Formula	System	Method	Remark	Result
amorphous InGaO_x (In/Ga = 1/2)	Ga atom (bonded to 6 O; 3.97 Å from the defect) at interstitial H (charge -1; as H on metal; nearest metals In at 1.8 Å, Ga at 2.1 Å, Ga at 3.1 Å, Ga at 3.4 Å and Ga at 3.7 Å)	LAK on r2SCAN geometries	such values missed their lab check; a learned potential made the glass; usually not the lowest form at this charge	NQCC C_Q for Ga-71 13.3 MHz
amorphous InGaZnO₄ generated with a cooling rate of 270 K/ps	Ga atom (bonded to 4 O; to 5 O without the defect; 3.19 Å from the defect) at interstitial H (charge -1; as H on metal; nearest metals Zn at 1.7 Å, In at 1.8 Å, Zn at 2.9 Å, Ga at 3.2 Å and In at 3.4 Å)	HSE06 on r2SCAN geometries	such values missed their lab check; a learned potential made the glass; usually not the lowest form at this charge; includes a lasting rearrangement of the glass	NQCC C_Q for Ga-71 -18.0 MHz
amorphous In-Ga-Zn oxide (In:Ga:Zn = 2:1:1)	Ga atom (bonded to 4 O; 3.70 Å from the defect) at interstitial H (charge +1; as a hydroxyl; nearest metals Ga at 2.4 Å, In at 2.5 Å, Zn at 2.6 Å, In at 2.6 Å and Zn at 3.0 Å)	DFT (r2SCAN)	such values missed their lab check; a learned potential made the glass	NQCC C_Q for Ga-71 17.4 MHz; quadrupolar asymmetry parameter ηQ 0.22
amorphous In-Ga-Zn oxide (In:Ga:Zn = 2:2:1)	Ga atom (bonded to 4 O; 2.65 Å from the defect) at interstitial H (charge -1; as a hydroxyl; nearest metals Zn at 2.2 Å, In at 2.5 Å, In at 2.6 Å, Ga at 2.7 Å and Zn at 2.7 Å)	HSE06 on r2SCAN geometries	such values missed their lab check; a learned potential made the glass; metals trap two of the electrons, and in HSE06 such forms are almost never as stable as charge +1; includes a lasting rearrangement of the glass	NQCC C_Q for Ga-71 14.8 MHz
amorphous InGaO_x (In/Ga = 1/5)	Ga atom (bonded to 5 O; 3.59 Å from the defect) at an O vacancy holding one H (charge +1; as H on metal; the missing O was bonded to 3 Ga; nearest metals Ga at 1.9 Å, Ga at 2.1 Å, Ga at 2.3 Å, In at 3.0 Å and Ga at 3.4 Å)	DFT (r2SCAN)	such values missed their lab check; a learned potential made the glass	NQCC C_Q for Ga-71 -16.7 MHz; quadrupolar asymmetry parameter ηQ 0.65
amorphous Ga₂O₃ (a-Ga₂O₃)	Ga atom (bonded to 4 O; 3.46 Å from the defect) at an O vacancy holding two H (charge 0; as two H on metals; the missing O was bonded to 3 Ga; nearest metals Ga at 1.7 Å, Ga at 1.9 Å, Ga at 2.1 Å, Ga at 2.9 Å and Ga at 3.2 Å)	LAK on r2SCAN geometries	such values missed their lab check; a learned potential made the glass	NQCC C_Q for Ga-71 -17.3 MHz
amorphous GaZnO_x (Ga/Zn = 5/1)	Ga atom (bonded to 5 O at 1.89 to 2.16 Å), defect-free, quenched sample 2	r2SCAN with semicore states	such values missed their lab check; a learned potential made the glass	NQCC C_Q for Ga-71 -12.6 MHz
amorphous InGaO_x (In/Ga = 1/1)	Ga atom (bonded to 4 O; 3.17 Å from the defect) at interstitial H (charge -1; as H on metal; nearest metals In at 1.8 Å, Ga at 2.3 Å, Ga at 2.9 Å, In at 3.0 Å and Ga at 3.2 Å)	DFT (r2SCAN)	such values missed their lab check; a learned potential made the glass; usually not the lowest form at this charge	NQCC C_Q for Ga-71 -8.8 MHz; quadrupolar asymmetry parameter ηQ 0.43
a-In–Ga–Zn–O with cation ratio In:Ga:Zn = 1:2:1	Ga atom (with a share of the trapped electrons; neighbours O at 1.90, 1.90 and 1.95 Å; nearest metal In at 2.60 Å; 2.38 Å from the defect) at interstitial H (charge -1; as a hydroxyl; nearest metals Ga at 2.4 Å, In at 2.5 Å, Ga at 2.8 Å, Ga at 2.9 Å and In at 3.0 Å)	HSE06 on r2SCAN geometries	such values missed their lab check; a learned potential made the glass; it may ionize in a larger cell; metals trap two of the electrons, and in HSE06 such forms are almost never as stable as charge +1; includes a lasting rearrangement of the glass	NQCC C_Q for Ga-71 -19.8 MHz; quadrupolar asymmetry parameter ηQ 0.69
a-In–Ga–Zn–O with cation ratio In:Ga:Zn = 1:3:2	Ga atom (bonded to 4 O; 3.03 Å from the defect) at an O vacancy (charge +2; the missing O was bonded to 2 In and 1 Ga; nearest metals Ga at 2.0 Å, Ga at 2.4 Å, In at 2.4 Å, In at 3.0 Å and Ga at 3.0 Å)	HSE06 on r2SCAN geometries	such values missed their lab check; a learned potential made the glass; includes a lasting rearrangement of the glass	NQCC C_Q for Ga-71 15.6 MHz